1. Dy9H11S8 (space group R-3m), (02-21) surface: r2SCAN+rVV10 (remark: may be polar) surface formation energy 1.2 J m⁻²
2. CuCd2InSe4 (space group I-42m): r2SCAN+rVV10 formation energy -0.6 eV atom⁻¹
3. Bi2ThO4Cl2 (space group I4/mmm): DFT-HSE06 theoretical bandgap energy 3.1 eV
4. La4Bi2Sb (213) surface (space group I-42d): DFT-PBEsol surface formation energy 0.9 J m⁻²
5. kyawthuite (BiSbO4) (space group C2/c): DFT-HSE06 theoretical bandgap energy 4.3 eV
6. KBaBiUO7 (space group Imma), temperature: 300: derived from AMSET without the carriers' screening of phonons (r2SCAN's bands fitted to HSE06's, with spin-orbit coupling), and from the phonons' Boltzmann equation (r2SCAN) figure of merit zT at 900 K and optimal electron doping, with κl scaled from its 300 K value 0.63
7. FeWN2 (space group P63/mmc): DFT-r2SCAN atomic volume 10 Å³ per atom
8. KCoO2 (space group P2_1/c): r2SCAN+U+rVV10 maximum magnetic moment on an individual atom 2.70 μ_B, volume magnetization μ0M 0.00 T, E(lowest non-FM order) − E(FM) -183 meV per magnetic atom
9. TaMo2S6 (space group P6_3/mcm): linear response in r2SCAN λe-ph 0.45
10. BaPt (space group P63/mmc): r2SCAN+rVV10 density 9.24 g/cm^3, energy relative to the most stable decomposition products -31 meV per atom, atomization energy per atom 5.03 eV atom⁻¹, Fermi-level density of states 0.24 per eV per atom
11. LiNb3O8 (space group P21/c): DFT-r2SCAN shear modulus of elasticity 61 GPa, elastic modulus (E) 154 GPa
12. Li3CaSbO5 (21-1) surface (space group P-1): DFT-r2SCAN ionization potential (IP) 5.4 eV